{"formula": "Nb4VN5", "sg": "I4/mmm", "case": "+3% biaxial strain in the (100) plane, other dimensions held", "xc": "MACE-MPA-0 (machine-learned potential)", "energy relative to the unstrained cell [meV/atom]": 30.79, "mean in-plane stress, positive in tension [GPa]": 14.25}
{"formula": "Pb2SeTe", "sg": "Pm", "case": "biaxial ε_∥ = +1.5%, (010) plane", "xc": "r2SCAN meta-GGA", "lattice constant a [Å]": 7.905, "lattice constant b [Å]": 4.452, "lattice constant c [Å]": 11.24, "density [g/cm³]": 7.819, "mean distance to the nearest neighbour [Å]": 3.065, "shortest distance from Se to its first shell of neighbours [Å]": 2.966}
{"formula": "Ge3Si5", "sg": "Cmm2", "xc": "MACE-MPA-0 (machine-learned potential)", "volume [Å³/atom]": 21}
{"formula": "Al2AsSb", "sg": "P-4m2", "xc": "DFT (PBEsol)", "bulk modulus [GPa]": 62}
{"formula": "Ca3Cu2O4Cl2", "sg": "I4/mmm", "case": "+1% equibiaxial strain in (001), other strain components zero", "xc": "MACE-MPA-0 (machine-learned potential)", "energy relative to the unstrained cell [meV/atom]": 2.440, "mean in-plane stress, positive in tension [GPa]": 2.549}
{"formula": "Hf2S", "sg": "P63/mmc", "case": "12 GPa", "xc": "PET-MAD-S 1.6 (machine-learned potential)", "lowest optical phonon at the zone centre (negative if imaginary) [cm⁻¹]": 77.39}
{"formula": "GeSiO4", "sg": "I-4", "xc": "GW (G₀W₀@PBE)", "theoretical band gap [eV]": 7.7}
{"formula": "GaAl2N3", "sg": "P63mc", "case": "+1.8% shear strain between [1-100] and [0001]", "xc": "GLLB-SC", "mean electron mass [m_e]": 0.27}
{"formula": "Ba2AlTaO6", "sg": "P4/mmm", "xc": "MACE-MPA-0 (machine-learned potential)", "shear modulus (Hill average) [GPa]": 96.42, "Young's modulus (Hill average) [GPa]": 237.7, "elastic constant C11 [GPa]": 284.6, "elastic constant C12 [GPa]": 96.77, "elastic constant C13 [GPa]": 100.2, "elastic constant C33 [GPa]": 191.3}
{"formula": "MnCo6Pt", "sg": "P4/mmm", "xc": "DFT (PBEsol)", "volume [Å³/atom]": 11}
{"formula": "WMoS4", "case": "sheet, on the lattice of WMoSe4", "xc": "DFT (PBE)", "mean distance to the nearest neighbour [Å]": 2.444, "height between the outermost atoms [Å]": 3.048, "mean distance from the S site to its 3 nearest neighbours [Å]": 2.449}
{"formula": "Ga3Al3N5P", "sg": "Cm", "case": "+3% biaxial strain in the (001) plane", "xc": "DFT (PBEsol)", "lattice constant a [Å]": 12.49, "lattice constant b [Å]": 3.353, "lattice constant c [Å]": 7.554, "density [g/cm³]": 4.266, "mean distance to the nearest neighbour [Å]": 1.959, "shortest distance from Al to its first shell of neighbours [Å]": 1.854}
{"formula": "W2GeSi3", "sg": "Amm2", "case": "under uniaxial strain of -1% in the [100] direction", "xc": "DFT (PBE)", "remark": "doubtful: the k-mesh, or the interpolation on it, may be too coarse", "density of states within about 0.2 eV of the Fermi level [states/eV per atom]": 0.132}
{"formula": "cubic perovskite KNiF3", "sg": "Pm-3m", "case": "under uniaxial strain of +1.2% in the [110] direction", "xc": "mBJ", "theoretical band gap [eV]": 6.4, "experimental value": "unstrained KNiF3 (cubic perovskite, Pm-3m): band gap = 6.2 eV (approximate value)"}
{"formula": "Ag3Cu3SnP", "sg": "Pmm2", "xc": "DFT (PBEsol)", "density [g/cm³]": 9.042, "mean distance to the nearest neighbour [Å]": 2.651, "lattice constant a [Å]": 4.303, "lattice constant b [Å]": 5.851, "lattice constant c [Å]": 4.842, "mean distance from the P site to its 12 nearest neighbours [Å]": 2.721}
{"formula": "Al5N3As2", "sg": "I-4m2", "xc": "LAK", "remark": "doubtful: it includes the strain energy of another functional's geometry", "energy of formation [eV/atom]": -0.8}
{"formula": "LaRhGe3", "sg": "I4mm", "case": "biaxial ε_∥ = -1%, (001) plane", "xc": "r2SCAN meta-GGA", "density of states within about 0.2 eV of the Fermi level [states/eV per atom]": 0.295, "energy relative to the unstrained cell [meV/atom]": 2.319, "mean in-plane stress, positive in tension [GPa]": -1.883}
{"formula": "YScIn2N4", "sg": "P2/m", "xc": "DFT-LDA", "remark": "doubtful", "hole mass (harmonic mean over directions) [m_e]": 0.409}
{"formula": "PbBPF10", "sg": "P-62m", "case": "on the lattice of BaBPF10", "xc": "DFT (PBE)", "theoretical band gap [eV]": 5.4}
{"formula": "V2CN", "sg": "P-3m1", "xc": "DFT (PBEsol)", "net moment [μB/atom]": 0.1}
{"formula": "zinc-blende ZrC", "sg": "F-43m", "xc": "PET-MAD-S 1.6 (machine-learned potential)", "shear modulus (Hill average) [GPa]": 49.65, "Young's modulus (Hill average) [GPa]": 134.3, "energy relative to the rocksalt structure [meV/atom]": 618.2, "experimental value": "ZrC (B1, Fm-3m): Young's modulus = 400 GPa; ZrC (Fm-3m): shear modulus = 168 GPa (average shear modulus)"}
{"formula": "LiNiO2", "sg": "C2/m", "case": "+4.5% biaxial strain in the (100) plane", "xc": "DFT (PBEsol)", "mean Fermi velocity [10⁵ m/s]": 1.627, "spin polarisation near the Fermi level [%]": 99.68, "largest spin moment on one atom [μB]": 0.747, "mean in-plane stress, positive in tension [GPa]": 6.966}
{"formula": "In3NAsSb", "sg": "P3m1", "case": "+1.6% biaxial strain in the (0001) plane", "xc": "PW91", "theoretical band gap [eV]": 0.0}
{"formula": "Ba2ZrRuO6", "sg": "Fm-3m", "xc": "DFT (PBEsol)", "energy of formation [eV/atom]": -2.6}
{"formula": "Al2NP", "sg": "R3m", "case": "under uniaxial strain of -1.5% in the [0001] direction", "xc": "DFT (PBE)", "mean transverse strain [%]": 0.344}
{"formula": "K6MnO4", "sg": "P63mc", "case": "spins alternating (0001) planes", "xc": "DFT (PBEsol)", "largest spin moment on one atom [μB]": 3.581, "energy relative to the ferromagnetic start [meV per Mn atom]": -2.88}
{"formula": "MgZnBr4", "sg": "P2/m", "xc": "DFT-LDA", "mean electron mass [m_e]": 0.31}
{"formula": "WGeSiO6", "sg": "P2", "case": "+0.8% biaxial strain in the (010) plane", "xc": "rev-vdW-DF2", "longest distance from Si to its first shell of neighbours [Å]": 1.680, "strain normal to the (010) plane [%]": -1.014}
{"formula": "B2 AuZn", "case": "sheared by +3% between the [001] and [110] axes", "xc": "DFT (PBE)", "remark": "without LO-TO splitting", "top optical phonon [cm-1]": 142}
{"formula": "K3Na11Co2O9", "sg": "P3", "xc": "PBE+U", "volume [Å³/atom]": 16}
{"formula": "WTiO4", "sg": "P21/c", "case": "+1% uniaxial strain along [100]", "xc": "DFT (PBE)", "density of states within about 0.4 eV of the Fermi level [states/eV per atom]": 0.555, "energy relative to the unstrained cell [meV/atom]": 0.432, "uniaxial stress, positive in tension [GPa]": 1.686}
{"formula": "half-Heusler IrMnSb", "case": "+2.25% equibiaxial strain in (111), other strain components zero", "xc": "DFT (PBE)", "net moment [μB/atom]": 1.1, "experimental value": "unstrained IrMnSb (C1_b half-Heusler, F-43m): saturation moment per atom = 1.27 μB"}